Formula & System & Theory & Remark & Result \\
\hline
clean 2×1 surface of pseudomorphic Si$_{0.25}$Ge$_{0.75}$(001) with the Si in-plane lattice parameter (in-plane strain −3.0%) & reaction SiH4(g) → SiH3* + H* (dissociative adsorption) at the two atoms of one dimer (bare Si and bare Si), in-plane supercell area 2.36 nm² & transition-state theory on HSE06-D3(BJ)//r2SCAN+rVV10 & r2SCAN+rVV10 missed its lab check on barriers; one random arrangement of the alloy & log rate (base 10, s⁻¹ per free site) with the gas at 1 Torr as the initial state, at 300 °C 3.4; log rate (base 10, s⁻¹ per free site) with the gas at 1 Torr as the initial state, at 400 °C 3.4; log rate (base 10, s⁻¹ per free site) with the gas at 1 Torr as the initial state, at 500 °C 3.3; log10 of the rate coefficient in s⁻¹ for crossing the barrier out of the adsorbed state at 300 °C 9.2; log10 of the rate coefficient in s⁻¹ for crossing the barrier out of the adsorbed state at 400 °C 9.6; log10 of the rate coefficient in s⁻¹ for crossing the barrier out of the adsorbed state at 500 °C 9.9 \\
F-terminated β-Ga$_2$O$_3$(010) (11.6 F/nm²) & reaction Ga* + 3 F* + 2 SiCl4(g) → Ga vacancy + GaFCl2(g) + 2 SiFCl3(g) at a top Ga atom (originally bonded to 3 F and 2 O), 1.37 nm² slab cell & ωB97M-V//r2SCAN+rVV10 & r2SCAN+rVV10 missed its lab check on which materials etch; the surface is metastable, as it has a lower form & overall reaction energy per removed atom 3.04 eV \\
free-standing (001) slab of tetragonal (P42/nmc) HfO$_2$ with 6 cation layers & indices for (a, b, c) = (3.6, 3.6, 5.2) Å, 2 H$_2$O(ads) per 25 Å² on each side & r2SCAN+rVV10 & not checked against measurements; the film left that phase as it relaxed, and what it became depends on the search; sensitive to the arrangement of H & mean d(M–O_2c) on the lower-E$_{vac}$ face 2.00 Å; avg. O Bader charge (bound to 2 cations, lower-E$_{vac}$ face) -1.28 e; mean d(M–O_3c) on the lower-E$_{vac}$ face 2.07 Å; avg. O Bader charge (bound to 3 cations, lower-E$_{vac}$ face) -1.29 e; mean bond length of OH with 2 nearest-neighbour cations at the face of lower vacuum energy 2.19 Å; mean q$_{Bader}$ of OH bound to 2 cations (face with lower E$_{vac}$) -0.69 e \\
Si$_3$Ge (P-4m2) doped with carbon to 7.5×10²⁰ cm⁻³ (6.25% of the germanium sites) & atomically ordered alloy, neutral dopants on a regular lattice, r2SCAN cell of the dopant-free crystal, SOC off & r2SCAN & not checked against measurements & doping-induced valence band edge shift (aligned at the host cores) -0.024 eV; retained spectral weight at the valence band maximum (VBM) 95 %; C-projected weight of the valence-band edge 1.6 %; ΔE$_{CBM}$ (doped minus undoped, host cores aligned) 0.010 eV; remaining spectral weight at the bottom of the conduction band 94 %; atom-projected weight of C at the conduction band edge E$_C$ 1.4 % \\
α-Al$_2$O$_3$ & vacant oxygen site complexed with a substitutional magnesium impurity at the aluminum site (Va$_{\mathrm{O}}$–Mg$_{\mathrm{Al}}$), ground-state structure at each charge state q & r2SCAN & not checked against measurements & E(-/0) - E$_{VBM}$ 3.92 eV; pressure coefficient of the (0/-1) charge transition level with respect to the valence band edge -3 meV/GPa; pressure coefficient of E$_C$ − ε(0/-1) 52 meV/GPa \\
gas-phase reaction e + CrO$_2$H$_2$ → CrO$_2$H⁺ + H + 2e with rearrangement of the fragment ion & - & PBE0-D3(BJ)//ωB97X-D3(BJ) & not checked against measurements; the double hybrid and the other functionals disagree & thermochemical threshold at 0 K 9.10 eV \\
amorphous In-Ga oxide (In:Ga = 1:1) & In atom (bonded to 5 O; to 6 O without the defect; 2.20 Å from the defect) at an O vacancy (charge +2; the missing O was bonded to 2 In and 1 Ga; nearest metals In at 2.2 Å, In at 2.2 Å, Ga at 2.3 Å, Ga at 3.5 Å and Ga at 3.5 Å) & r2SCAN & such values missed their lab check, which had only other elements; a learned potential made the glass & ¹¹⁵In quadrupole coupling C_Q (eQV_zz/h) 355 MHz; quadrupolar asymmetry 0.63 \\
the gas-phase reaction InH2(OMe) → InH3 + HCHO & - & ωB97M(2)//PBE0-D3(BJ) & not checked against measurements & reaction enthalpy at 298 K 122.0 kJ/mol \\
clean NiAl(110) & surface Al atom (bonded to 6 Ni and 4 Al, and to O of the adsorbate; 0.1 Å above the adsorbate-free surface's top heavy atom; one of 2 alike) beside intact adsorbed HCHO, at a coverage of 1.08/nm² & r2SCAN+rVV10 & - & distance from Al to its nearest bonded Ni neighbour 2.44 Å; d$_{max}$(Al–Ni) 2.75 Å; Al-Al bond length (min) 2.79 Å; largest bond length d(Al–Al) 2.98 Å; Al–O bond length to the adsorbate 1.91 Å \\
2H-MoSe$_2$ (space group P63/mmc) doped with 2.0×10²¹ cm⁻³ vanadium occupying 12.5% of the molybdenum sites & layered bulk, neutral dopants in a periodic supercell, undoped r2SCAN+rVV10 lattice parameters, without SOC & r2SCAN on r2SCAN+rVV10 geometries & not checked against measurements & mean energy of the majority-spin V d level in the conduction band (above the valence band edge) 1.43 eV; bottom of the majority-spin V d level in the conduction band (above the valence band edge) 0.840 eV; top of the majority-spin V d level in the conduction band (above the valence band edge) 2.45 eV; filling of the majority-spin V d level in the conduction band 0.0 %; share on V of the majority-spin V d level in the conduction band 39 % \\
4-layer stack of BN in Ab Bc Ab Bc stacking & stacking listed bottom to top, anions in uppercase & r2SCAN+rVV10 & not checked against measurements & fraction of the CBM probability density in layer 1 from the bottom 8 %; fraction of the CBM probability density in layer 2 from the bottom 49 %; fraction of the CBM probability density in layer 3 from the bottom 30 %; fraction of the CBM probability density in layer 4 from the bottom 12 % \\
Cl-atom loss on electron ionization of gaseous RuFCl$_2$ (products: RuFCl⁺ + Cl + 2 e⁻) & - & CCSD(T)//ωB97X-D3(BJ) & not checked against measurements & thermochemical threshold at 0 K 12.48 eV \\